{"formula": "wurtzite GaN", "case": "(0001) film at 0% biaxial strain", "xc": "DFT (PBEsol)", "remark": "not checked against measurements", "c-axis longitudinal acoustic velocity with piezoelectric stiffening [km/s]": 7.96}
{"formula": "solid Ga(C3H9OP)Cl3 (C3H9OP has SMILES CP(C)(C)=O)", "case": "molecular crystal, space group Cc, 2 formula units per primitive cell", "xc": "r²SCAN+rVV10//rev-vdW-DF2", "remark": "the same calculation in rev-vdW-DF2 missed its lab check on differences between like compounds; melting and decomposition are ignored", "log10 of the vapor pressure in Pa at 25 °C": -5.3, "log10 of the vapor pressure in Pa at 125 °C": 0.0, "log10 of the vapor pressure in Pa at 175 °C": 1.7, "log10 of the vapor pressure in Pa at 225 °C": 3.1, "sublimation point at 1 Torr [K]": 462}
{"formula": "OH/H-terminated Si(100)-(2×1), one of each per dimer, with all OH groups on the same side of the dimer row", "case": "reaction O-H* + O-HfCl3* → (O)2HfCl2* + HCl (later ligand exchange; following O-H* + HfCl4 → O-HfCl3* + HCl; the grafted Hf is bonded to one O and one OH of the surface), 1.18 nm² surface cell", "xc": "ωB97M-V//r²SCAN+rVV10", "remark": "not checked against measurements", "reaction energy including product desorption [eV]": 0.84, "ΔEr to the adsorbed product state, prior to desorption [eV]": 0.39, "ΔE_des of the gaseous product [eV]": 0.45}
{"formula": "pair of neutral Ar and Tc atoms in vacuum", "case": "lowest electronic state found, positive when Tc carries the partial positive charge", "xc": "scalar-relativistic r²SCAN", "dipole moment at R = 2 Å [D]": -3.58, "dipole moment at R = 2.2 Å [D]": -3.18, "dipole moment at R = 2.4 Å [D]": -2.70, "dipole moment at R = 2.6 Å [D]": -2.19, "dipole moment at R = 2.8 Å [D]": -1.71, "dipole moment at R = 3 Å [D]": -1.29}
{"formula": "In₃S₄", "sg": "Fd3̄m, cubic", "case": "at the r2SCAN equilibrium geometry", "xc": "LAK + Boltzmann transport with a constant mean free path", "remark": "not checked against measurements", "relative resistivity change in a transverse magnetic field (orbital effect, averaged over three axes, B times mean free path of 100 T nm) [%]": 0.20, "relative resistivity change in a transverse magnetic field (orbital effect, averaged over three axes, B times mean free path of 1000 T nm) [%]": 10, "orbital Δρ/ρ (B ∥ I, three-axis average, Bℓ = 100 T nm) [%]": 0.16, "orbital Δρ/ρ (B ∥ I, three-axis average, Bℓ = 1000 T nm) [%]": 6.8}
{"formula": "half-Heusler MgNiBi", "sg": "F-43m", "xc": "RPBE + Boltzmann transport", "remark": "the same calculation in r2SCAN missed its lab check", "electron mean free path at 295 K, ρλ/ρph [nm]": 10.9, "current-weighted electron mean free path at 295 K [nm]": 11.4}
{"formula": "V_O in amorphous In-Zn-O (In:Zn = 2:1 at. ratio)", "case": "averaged over sites", "xc": "HSE06 hybrid DFT", "remark": "a learned potential made the glass; probably too shallow; leaves out levels buried in the valence band, so may be too shallow; some of its traps are shallow in r2SCAN, and may ionise in a larger cell", "filled KS defect level vs. CBM, q = 0 [eV]": -0.80}
{"formula": "O vacancy with one H inside, in amorphous InGaO (cation ratio In:Ga = 1:5)", "xc": "HSE06 hybrid DFT", "remark": "a learned potential made the glass; not checked against measurements", "standard deviation over sites of the lowest single-hop migration barrier for H moving between metal atoms, charge state +1 [eV]": 0.58, "SD over sites of the lowest one-hop barrier from H on a metal to a hydroxyl, charge state +1 [eV]": 0.26}
{"formula": "Co(CH₂CHCH₂)(CO)₃ + HCl → CoCl(CO)₃ + CH₃CHCH₂ (gas-phase protonolysis)", "xc": "ωB97X-D3(BJ)", "entropy of activation along the spin-triplet route from free reactants at 298 K (1 bar standard state) [J/(mol K)]": -96.9, "zero-point energy contribution to the activation enthalpy relative to the separated reactants on the triplet pathway [kJ mol⁻¹]": -12.8}
{"formula": "gaseous InCl2Br", "case": "name: bromodichloroindium", "xc": "CCSD(T)//ωB97X-D3(BJ)", "remark": "not checked against measurements", "VIE [eV]": 11.20, "adiabatic IE [eV]": 10.70, "vertical EA [eV]": 1.16, "AEA [eV]": 2.41, "anion vertical detachment energy [eV]": 3.43}
{"formula": "Ti(OiPr)4 adsorbed on β-Si3N4(0001) with 6.0 NH2 and 6.0 NH per nm²", "case": "coverage 0.67 per nm², intact", "xc": "RPBE-D3//r²SCAN+rVV10", "remark": "not checked against measurements", "E_ads (negative for stable adsorption) [eV]": -1.14}
{"formula": "aqueous cleavage of the Si-O bond of Si(CH3)3-OSiH3 (a cluster model of a low-k organosilicate) by water (helped by acetic acid)", "case": "extra explicit H2O: 3, etchant: 1 mol/L, pathway: direct, no adduct", "xc": "LC-ωPBE-D3(BJ)/SMD//B3LYP-D4", "remark": "this method missed its lab check; the change with temperature is unreliable", "per-bond log10 TST rate (rate in s⁻¹) for 1 M etchant at T = 80 °C": -3.6}